First-principles data

[HSE06] ordered Hg0.6Zn0.4Se0.2Te0.8 [Imm2]: calculated largest spacing between adjacent energy levels near the Fermi level = 0.542 eV, calculated ε(lowest unoccupied) − ε(highest occupied) = 0.542 eV
[OFR2] Ga2Ni5Pt2 (100) [C2/m], 10.5 Å thick film: WF = 4.49 eV